Calculated properties

Q: What does HSE06 + Boltzmann transport with a constant relaxation time give for the cesium copper sulfide CsCu4S3 (P4/mmm) (structure optimized with r2SCAN) (remark: the same calculation in r2SCAN missed its lab check on Hall coefficients for a constant mean free path; so anisotropic that a polycrystal's value can lie far from the mean; numerically unsure, as it hardly conducts in one direction)?
A: The ordinary low-field Hall coefficient R_H for B ∥ a at 295 K (negative for electrons) is 0.620 ×10⁻¹⁰ m³/C, the low-field ordinary Hall coeff. (295 K, B ∥ c, n-type negative) is 7.19 ×10⁻¹⁰ m³/C and the directional mean of the ordinary Hall coefficient for ω_cτ ≪ 1 at 295 K (R_H < 0 for electrons) is 2.81 ×10⁻¹⁰ m³/C.

Task: estimate the LAK + Boltzmann transport with a constant relaxation time result for MgPt5P (P4/mmm) (r2SCAN structure) (remark: the same calculation in r2SCAN missed its lab check on Hall coefficients for a constant mean free path).
Answer: ordinary low-field Hall coefficient R_H for B ∥ a at 295 K (negative for electrons) 4.71 ×10⁻¹⁰ m³/C, low-field ordinary Hall coeff. (295 K, B ∥ c, n-type negative) 0.735 ×10⁻¹⁰ m³/C and directional mean of the ordinary Hall coefficient for ω_cτ ≪ 1 at 295 K (R_H < 0 for electrons) 3.39 ×10⁻¹⁰ m³/C

Q: What does PBEsol + Boltzmann transport with a constant mean free path give for LuB2C2 (P4/mbm) (structure optimized with r2SCAN) (remark: the same calculation in r2SCAN missed its lab check)?
A: The ordinary low-field Hall coefficient R_H for B ∥ a at 295 K (negative for electrons) is -3.18 ×10⁻¹⁰ m³/C, the low-field ordinary Hall coeff. (295 K, B ∥ c, n-type negative) is -1.52 ×10⁻¹⁰ m³/C and the directional mean of the ordinary Hall coefficient for ω_cτ ≪ 1 at 295 K (R_H < 0 for electrons) is -2.63 ×10⁻¹⁰ m³/C.

Task: estimate the HSE06 + Boltzmann transport with a constant mean free path result for Y5Ir2 intermetallic (C2/c) (r2SCAN-relaxed structure, b < c < a) (remark: the same calculation in r2SCAN missed its lab check; a component's sign depends on the scattering that is assumed).
Answer: directional mean of the ordinary Hall coefficient for ω_cτ ≪ 1 at 295 K (R_H < 0 for electrons) -1.24 ×10⁻¹⁰ m³/C

Q: What does HSE06 + Boltzmann transport with a constant mean free path give for Ir2Al9 intermetallic (P2_1/c) (r2SCAN-optimized geometry with lattice parameters a < b < c) (remark: the same calculation in r2SCAN missed its lab check; a component's sign depends on the scattering that is assumed)?
A: The directional mean of the ordinary Hall coefficient for ω_cτ ≪ 1 at 295 K (R_H < 0 for electrons) is 3.07 ×10⁻¹⁰ m³/C.

Task: estimate the LAK + Boltzmann transport with a constant relaxation time result for the calcium iridium germanide Ca3Ir4Ge4 (I-43m) (structure optimized with r2SCAN) (remark: the same calculation in r2SCAN missed its lab check on Hall coefficients for a constant mean free path).
Answer: ordinary Hall effect (OHE) coefficient at 295 K (weak field, negative for electrons) -21.3 ×10⁻¹⁰ m³/C

Task: estimate the r2SCAN with spin–orbit coupling + Boltzmann transport with a constant relaxation time result for the lutetium ruthenium germanide LuRuGe (Pnma) (r2SCAN-optimized geometry with lattice parameters b < a < c) (remark: the same calculation in r2SCAN missed its lab check on Hall coefficients for a constant mean free path; so anisotropic that a polycrystal's value can lie far from the mean).
Answer: ordinary low-field Hall coefficient R_H for B ∥ a at 295 K (negative for electrons) 2.00 ×10⁻¹⁰ m³/C, ordinary low-field Hall coefficient R_H for B ∥ b at 295 K (negative for electrons) 4.58 ×10⁻¹⁰ m³/C, low-field ordinary Hall coeff. (295 K, B ∥ c, n-type negative) 4.21 ×10⁻¹⁰ m³/C and directional mean of the ordinary Hall coefficient for ω_cτ ≪ 1 at 295 K (R_H < 0 for electrons) 3.60 ×10⁻¹⁰ m³/C

Q: What does PBEsol + Boltzmann transport with a constant mean free path give for the lutetium ruthenium germanide Lu3Ru2Ge3 (Cmcm) (r2SCAN-optimized geometry with lattice parameters a < b < c) (remark: the same calculation in r2SCAN missed its lab check; so anisotropic that a polycrystal's value can lie far from the mean)?
A: The ordinary low-field Hall coefficient R_H for B ∥ a at 295 K (negative for electrons) is 5.57 ×10⁻¹⁰ m³/C, the ordinary low-field Hall coefficient R_H for B ∥ b at 295 K (negative for electrons) is 6.84 ×10⁻¹⁰ m³/C, the low-field ordinary Hall coeff. (295 K, B ∥ c, n-type negative) is 8.66 ×10⁻¹⁰ m³/C and the directional mean of the ordinary Hall coefficient for ω_cτ ≪ 1 at 295 K (R_H < 0 for electrons) is 7.03 ×10⁻¹⁰ m³/C.

Task: estimate the PBEsol + Boltzmann transport with a constant relaxation time result for fluorite-type CoSi2 (Fm-3m) (structure optimized with r2SCAN) (remark: the same calculation in r2SCAN missed its lab check on Hall coefficients for a constant mean free path).
Answer: ordinary Hall effect (OHE) coefficient at 295 K (weak field, negative for electrons) 2.30 ×10⁻¹⁰ m³/C

Task: estimate the LAK + Boltzmann transport with a constant mean free path result for Li2CuAs (P63/mmc) (r2SCAN structure) (remark: the same calculation in r2SCAN missed its lab check; so anisotropic that a polycrystal's value can lie far from the mean).
Answer: ordinary low-field Hall coefficient R_H for B ∥ a at 295 K (negative for electrons) -41.6 ×10⁻¹⁰ m³/C, low-field ordinary Hall coeff. (295 K, B ∥ c, n-type negative) 70.7 ×10⁻¹⁰ m³/C and directional mean of the ordinary Hall coefficient for ω_cτ ≪ 1 at 295 K (R_H < 0 for electrons) -4.19 ×10⁻¹⁰ m³/C

Q: What does r2SCAN + Boltzmann transport with a constant relaxation time give for BaPt5 intermetallic (P6/mmm) (structure optimized with r2SCAN) (remark: this method missed its lab check on Hall coefficients for a constant mean free path; the mean Hall coefficient's sign depends on the scattering that is assumed; may not be converged)?
A: The ordinary low-field Hall coefficient R_H for B ∥ a at 295 K (negative for electrons) is 1.15 ×10⁻¹⁰ m³/C, the low-field ordinary Hall coeff. (295 K, B ∥ c, n-type negative) is 3.25 ×10⁻¹⁰ m³/C and the directional mean of the ordinary Hall coefficient for ω_cτ ≪ 1 at 295 K (R_H < 0 for electrons) is 1.85 ×10⁻¹⁰ m³/C.

Task: estimate the r2SCAN + Boltzmann transport with a constant mean free path result for the ruthenium silicide Ru5Si3 (Pbam) (DFT-r2SCAN optimised structure, c_0 < a_0 < b_0) (remark: this method missed its lab check; the mean Hall coefficient's sign depends on the scattering that is assumed; the bands' parts of the mean Hall coefficient nearly cancel, so unequal scattering could change even its sign; so anisotropic that a polycrystal's value can lie far from the mean).
Answer: ordinary low-field Hall coefficient R_H for B ∥ a at 295 K (negative for electrons) 0.485 ×10⁻¹⁰ m³/C, ordinary low-field Hall coefficient R_H for B ∥ b at 295 K (negative for electrons) 1.21 ×10⁻¹⁰ m³/C, low-field ordinary Hall coeff. (295 K, B ∥ c, n-type negative) -0.948 ×10⁻¹⁰ m³/C and directional mean of the ordinary Hall coefficient for ω_cτ ≪ 1 at 295 K (R_H < 0 for electrons) 0.248 ×10⁻¹⁰ m³/C

Task: estimate the r2SCAN + Boltzmann transport with a constant relaxation time result for NbBe3 (R-3m) (r2SCAN structure) (remark: this method missed its lab check on Hall coefficients for a constant mean free path).
Answer: ordinary low-field Hall coefficient R_H for B ∥ a at 295 K (negative for electrons) -0.125 ×10⁻¹⁰ m³/C, low-field ordinary Hall coeff. (295 K, B ∥ c, n-type negative) -4.76 ×10⁻¹⁰ m³/C and directional mean of the ordinary Hall coefficient for ω_cτ ≪ 1 at 295 K (R_H < 0 for electrons) -1.67 ×10⁻¹⁰ m³/C

Q: What does LAK + Boltzmann transport with a constant relaxation time give for Mg3Au intermetallic (P6_3/mmc) (structure optimized with r2SCAN) (remark: the same calculation in r2SCAN missed its lab check on Hall coefficients for a constant mean free path)?
A: The ordinary low-field Hall coefficient R_H for B ∥ a at 295 K (negative for electrons) is 2.52 ×10⁻¹⁰ m³/C, the low-field ordinary Hall coeff. (295 K, B ∥ c, n-type negative) is 2.07 ×10⁻¹⁰ m³/C and the directional mean of the ordinary Hall coefficient for ω_cτ ≪ 1 at 295 K (R_H < 0 for electrons) is 2.37 ×10⁻¹⁰ m³/C.

Task: estimate the HSE06 + Boltzmann transport with a constant relaxation time result for full-Heusler ScPd2Sn (structure optimized with r2SCAN) (remark: the same calculation in r2SCAN missed its lab check on Hall coefficients for a constant mean free path).
Answer: ordinary Hall effect (OHE) coefficient at 295 K (weak field, negative for electrons) 3.11 ×10⁻¹⁰ m³/C

Q: What does HSE06 + Boltzmann transport with a constant relaxation time give for the zirconium cobalt boride ZrCo3B2 (P6/mmm) (structure optimized with r2SCAN) (remark: the same calculation in r2SCAN missed its lab check on Hall coefficients for a constant mean free path; the lattice has imaginary phonons at 295 K in one or more functionals; the mean Hall coefficient's sign depends on the scattering that is assumed; so anisotropic that a polycrystal's value can lie far from the mean)?
A: The ordinary low-field Hall coefficient R_H for B ∥ a at 295 K (negative for electrons) is 0.538 ×10⁻¹⁰ m³/C, the low-field ordinary Hall coeff. (295 K, B ∥ c, n-type negative) is 0.072 ×10⁻¹⁰ m³/C and the directional mean of the ordinary Hall coefficient for ω_cτ ≪ 1 at 295 K (R_H < 0 for electrons) is 0.383 ×10⁻¹⁰ m³/C.

Q: What does LAK + Boltzmann transport with a constant mean free path give for the ruthenium boride Ru2B3 (P6_3/mmc) (structure optimized with r2SCAN) (remark: the same calculation in r2SCAN missed its lab check; a component's sign depends on the scattering that is assumed)?
A: The ordinary low-field Hall coefficient R_H for B ∥ a at 295 K (negative for electrons) is 3.83 ×10⁻¹⁰ m³/C, the low-field ordinary Hall coeff. (295 K, B ∥ c, n-type negative) is -1.18 ×10⁻¹⁰ m³/C and the directional mean of the ordinary Hall coefficient for ω_cτ ≪ 1 at 295 K (R_H < 0 for electrons) is 2.16 ×10⁻¹⁰ m³/C.

Task: estimate the r2SCAN + Boltzmann transport with a constant mean free path result for the barium platinum antimonide BaPtSb (P-6m2) (structure optimized with r2SCAN) (remark: this method missed its lab check; without dispersion, so weakly bound layers or chains may lie too far apart; so anisotropic that a polycrystal's value can lie far from the mean).
Answer: ordinary low-field Hall coefficient R_H for B ∥ a at 295 K (negative for electrons) 7.32 ×10⁻¹⁰ m³/C, low-field ordinary Hall coeff. (295 K, B ∥ c, n-type negative) 5.65 ×10⁻¹⁰ m³/C and directional mean of the ordinary Hall coefficient for ω_cτ ≪ 1 at 295 K (R_H < 0 for electrons) 6.76 ×10⁻¹⁰ m³/C

Q: What does PBEsol + Boltzmann transport with a constant mean free path give for Li2PtH2 (Immm) (r2SCAN structure, axes a < b < c) (remark: the same calculation in r2SCAN missed its lab check; the mean Hall coefficient's sign depends on the scattering that is assumed; so anisotropic that a polycrystal's value can lie far from the mean; numerically unsure, as it hardly conducts in one direction)?
A: The ordinary low-field Hall coefficient R_H for B ∥ a at 295 K (negative for electrons) is -10.9 ×10⁻¹⁰ m³/C, the ordinary low-field Hall coefficient R_H for B ∥ b at 295 K (negative for electrons) is 5.30 ×10⁻¹⁰ m³/C, the low-field ordinary Hall coeff. (295 K, B ∥ c, n-type negative) is 0.890 ×10⁻¹⁰ m³/C and the directional mean of the ordinary Hall coefficient for ω_cτ ≪ 1 at 295 K (R_H < 0 for electrons) is -1.56 ×10⁻¹⁰ m³/C.

Q: What does r2SCAN with spin–orbit coupling + Boltzmann transport with a constant mean free path give for YMg4Cu intermetallic (Cmmm) (DFT-r2SCAN optimised structure, c_0 < a_0 < b_0) (remark: the same calculation in r2SCAN missed its lab check; a component's sign depends on the scattering that is assumed; so anisotropic that a polycrystal's value can lie far from the mean)?
A: The ordinary low-field Hall coefficient R_H for B ∥ a at 295 K (negative for electrons) is -0.348 ×10⁻¹⁰ m³/C, the ordinary low-field Hall coefficient R_H for B ∥ b at 295 K (negative for electrons) is -0.059 ×10⁻¹⁰ m³/C, the low-field ordinary Hall coeff. (295 K, B ∥ c, n-type negative) is -2.99 ×10⁻¹⁰ m³/C and the directional mean of the ordinary Hall coefficient for ω_cτ ≪ 1 at 295 K (R_H < 0 for electrons) is -1.13 ×10⁻¹⁰ m³/C.

Q: What does r2SCAN + Boltzmann transport with a constant mean free path give for Ta6Zn7 intermetallic (R-3m) (structure optimized with r2SCAN) (remark: this method missed its lab check)?
A: The ordinary low-field Hall coefficient R_H for B ∥ a at 295 K (negative for electrons) is 0.145 ×10⁻¹⁰ m³/C, the low-field ordinary Hall coeff. (295 K, B ∥ c, n-type negative) is -30.4 ×10⁻¹⁰ m³/C and the directional mean of the ordinary Hall coefficient for ω_cτ ≪ 1 at 295 K (R_H < 0 for electrons) is -10.0 ×10⁻¹⁰ m³/C.

Task: estimate the HSE06 + Boltzmann transport with a constant relaxation time result for the zirconium arsenide ZrAs2 (Pnma) (r2SCAN-optimized geometry with lattice parameters b < a < c) (remark: the same calculation in r2SCAN missed its lab check on Hall coefficients for a constant mean free path; the mean Hall coefficient's sign depends on the scattering that is assumed; so anisotropic that a polycrystal's value can lie far from the mean).
Answer: ordinary low-field Hall coefficient R_H for B ∥ a at 295 K (negative for electrons) 69.0 ×10⁻¹⁰ m³/C, ordinary low-field Hall coefficient R_H for B ∥ b at 295 K (negative for electrons) -25.2 ×10⁻¹⁰ m³/C, low-field ordinary Hall coeff. (295 K, B ∥ c, n-type negative) 26.8 ×10⁻¹⁰ m³/C and directional mean of the ordinary Hall coefficient for ω_cτ ≪ 1 at 295 K (R_H < 0 for electrons) 23.5 ×10⁻¹⁰ m³/C

Q: What does LAK + Boltzmann transport with a constant relaxation time give for CuAu3 intermetallic (Pm-3m) (structure optimized with r2SCAN) (remark: the same calculation in r2SCAN missed its lab check on Hall coefficients for a constant mean free path)?
A: The ordinary Hall effect (OHE) coefficient at 295 K (weak field, negative for electrons) is -0.645 ×10⁻¹⁰ m³/C.

Q: What does r2SCAN with spin–orbit coupling + Boltzmann transport with a constant mean free path give for the barium magnesium germanide BaMg4Ge3 (P4/mmm) (structure optimized with r2SCAN) (remark: the same calculation in r2SCAN missed its lab check; its Fermi surface is small, so slight doping could change this greatly; the mean Hall coefficient's sign depends on the scattering that is assumed)?
A: The ordinary low-field Hall coefficient R_H for B ∥ a at 295 K (negative for electrons) is 130 ×10⁻¹⁰ m³/C, the low-field ordinary Hall coeff. (295 K, B ∥ c, n-type negative) is -64.3 ×10⁻¹⁰ m³/C and the directional mean of the ordinary Hall coefficient for ω_cτ ≪ 1 at 295 K (R_H < 0 for electrons) is 65.1 ×10⁻¹⁰ m³/C.

Task: estimate the HSE06 + Boltzmann transport with a constant relaxation time result for the yttrium palladium germanide YPdGe (Imm2) (DFT-r2SCAN optimised structure, a_0 < c_0 < b_0) (remark: the same calculation in r2SCAN missed its lab check on Hall coefficients for a constant mean free path; so anisotropic that a polycrystal's value can lie far from the mean).
Answer: ordinary low-field Hall coefficient R_H for B ∥ a at 295 K (negative for electrons) 6.87 ×10⁻¹⁰ m³/C, ordinary low-field Hall coefficient R_H for B ∥ b at 295 K (negative for electrons) 14.5 ×10⁻¹⁰ m³/C, low-field ordinary Hall coeff. (295 K, B ∥ c, n-type negative) 10.2 ×10⁻¹⁰ m³/C and directional mean of the ordinary Hall coefficient for ω_cτ ≪ 1 at 295 K (R_H < 0 for electrons) 10.5 ×10⁻¹⁰ m³/C

Q: What does r2SCAN + Boltzmann transport with a constant relaxation time give for the niobium platinum oxide Nb5Pt3O (P6_3/mcm) (structure optimized with r2SCAN) (remark: this method missed its lab check on Hall coefficients for a constant mean free path; the mean Hall coefficient's sign depends on the scattering that is assumed; may not be converged; so anisotropic that a polycrystal's value can lie far from the mean)?
A: The ordinary low-field Hall coefficient R_H for B ∥ a at 295 K (negative for electrons) is -0.674 ×10⁻¹⁰ m³/C, the low-field ordinary Hall coeff. (295 K, B ∥ c, n-type negative) is -0.821 ×10⁻¹⁰ m³/C and the directional mean of the ordinary Hall coefficient for ω_cτ ≪ 1 at 295 K (R_H < 0 for electrons) is -0.723 ×10⁻¹⁰ m³/C.

Q: What does LAK + Boltzmann transport with a constant relaxation time give for LaPdSb (P63/mmc) (r2SCAN structure) (remark: the same calculation in r2SCAN missed its lab check on Hall coefficients for a constant mean free path; without dispersion, so weakly bound layers or chains may lie too far apart; so anisotropic that a polycrystal's value can lie far from the mean)?
A: The ordinary low-field Hall coefficient R_H for B ∥ a at 295 K (negative for electrons) is 212 ×10⁻¹⁰ m³/C, the low-field ordinary Hall coeff. (295 K, B ∥ c, n-type negative) is 196 ×10⁻¹⁰ m³/C and the directional mean of the ordinary Hall coefficient for ω_cτ ≪ 1 at 295 K (R_H < 0 for electrons) is 207 ×10⁻¹⁰ m³/C.

Task: estimate the r2SCAN + Boltzmann transport with a constant mean free path result for the scandium nickel carbide Sc3NiC4 (Immm) (r2SCAN-optimized geometry with lattice parameters a < b < c) (remark: this method missed its lab check; the mean Hall coefficient's sign depends on the scattering that is assumed; the bands' parts of the mean Hall coefficient nearly cancel, so unequal scattering could change even its sign; so anisotropic that a polycrystal's value can lie far from the mean).
Answer: ordinary low-field Hall coefficient R_H for B ∥ a at 295 K (negative for electrons) -5.46 ×10⁻¹⁰ m³/C, ordinary low-field Hall coefficient R_H for B ∥ b at 295 K (negative for electrons) 0.104 ×10⁻¹⁰ m³/C, low-field ordinary Hall coeff. (295 K, B ∥ c, n-type negative) 3.41 ×10⁻¹⁰ m³/C and directional mean of the ordinary Hall coefficient for ω_cτ ≪ 1 at 295 K (R_H < 0 for electrons) -0.651 ×10⁻¹⁰ m³/C

Q: What does r2SCAN + Boltzmann transport with a constant relaxation time give for LaCu2Sn2 intermetallic (P4/nmm) (structure optimized with r2SCAN) (remark: this method missed its lab check on Hall coefficients for a constant mean free path)?
A: The ordinary low-field Hall coefficient R_H for B ∥ a at 295 K (negative for electrons) is 3.57 ×10⁻¹⁰ m³/C, the low-field ordinary Hall coeff. (295 K, B ∥ c, n-type negative) is 2.03 ×10⁻¹⁰ m³/C and the directional mean of the ordinary Hall coefficient for ω_cτ ≪ 1 at 295 K (R_H < 0 for electrons) is 3.06 ×10⁻¹⁰ m³/C.

Q: What does LAK + Boltzmann transport with a constant relaxation time give for Li2AgAl intermetallic (F-43m) (structure optimized with r2SCAN) (remark: the same calculation in r2SCAN missed its lab check on Hall coefficients for a constant mean free path)?
A: The ordinary Hall effect (OHE) coefficient at 295 K (weak field, negative for electrons) is 0.675 ×10⁻¹⁰ m³/C.

Task: estimate the r2SCAN + Boltzmann transport with a constant relaxation time result for Ca3Pb intermetallic (Pm-3m) (structure optimized with r2SCAN) (remark: this method missed its lab check on Hall coefficients for a constant mean free path; its Fermi surface is small, so slight doping could change this greatly; it has a gap, or nearly one, in some functional, so may be no metal; the lattice has imaginary phonons at 295 K in one or more functionals).
Answer: ordinary Hall effect (OHE) coefficient at 295 K (weak field, negative for electrons) -581 ×10⁻¹⁰ m³/C

Task: estimate the LAK + Boltzmann transport with a constant mean free path result for Lu2Pd2Pb (P4/mbm) (r2SCAN structure) (remark: the same calculation in r2SCAN missed its lab check).
Answer: ordinary low-field Hall coefficient R_H for B ∥ a at 295 K (negative for electrons) 0.440 ×10⁻¹⁰ m³/C, low-field ordinary Hall coeff. (295 K, B ∥ c, n-type negative) -0.701 ×10⁻¹⁰ m³/C and directional mean of the ordinary Hall coefficient for ω_cτ ≪ 1 at 295 K (R_H < 0 for electrons) 0.059 ×10⁻¹⁰ m³/C